Computed values

crystal, symmetry, case, theory, electron affinity (EA) [eV]
(010)-oriented Sc2 Te3 surface, Fddd, "top layer Sc2 Te3, then Sc2 Te3, from the bulk band edges", r²SCAN+rVV10, 4.68
(100)-oriented Mg1 Mo2 O4 surface, Fd-3m, "top layer a half layer of Mo2O4, then Mg, from the bulk band edges", r²SCAN+U, 2.57
Ge-fresnoite (Ba2TiGe2O8), P4bm, "(110) surface plane, top layer a half layer of O, then Ti2O2, from the bulk band edges", DFT-r2SCAN, 3.31
WSi2O6, C2/c, "(100) surface, ending in O over W, from the bulk band edges", r²SCAN+U, 3.72
(001)-oriented ordered Mg0.5Cd0.5GeP2 surface, I-4, "top layer a half layer of P, then MgGe, from the bulk band edges", DFT-r2SCAN, 3.85
(10-11)-oriented beta-MoSi2 surface, P6_222, "top layer 2 Si, then Si, from the bulk band edges", DFT-HSE06, 4.25
(110)-oriented Ga1 La1 O5 Ti1 surface, C2/c, "top layer O, then LaGaO, from the bulk band edges", DFT-r2SCAN, 2.48
(100)-oriented Bi2 O1 S2 surface, Cmc2_1, "top layer Bi2 O1 S2, then Bi2 O1 S2, from the bulk band edges", DFT-r2SCAN, 3.26
(310)-oriented Ca3 I3 P1 surface, I4_132, "top layer a half layer of I, then Ca, from the bulk band edges", r²SCAN+rVV10, 2.79
CaSiP2, I-42d, "(101) surface, ending in half a plane of P over Ca, from the bulk band edges", DFT-HSE06, 2.42
(001)-oriented S3 Sc2 surface, Fddd, "top layer ScS2, then Sc2S2, from the bulk band edges", DFT-r2SCAN, 4.16
(100)-oriented orthorhombic GdScO3 surface, -, "top layer 2 O, then GdO, from the bulk band edges", DFT-r2SCAN, 1.78